Calculated properties

formula & symmetry & functional & remark & mixing energy relative to YAl$_{3}$N$_{4}$ and YIn$_{3}$N$_{4}$ in the Cmmm structure [meV atom⁻¹] \\
\hline
In$_{2}$AlYN$_{4}$ & Cmmm, No. 65 & HSE06 & doubtful: it includes the strain energy of another functional's geometry & 34.80 \\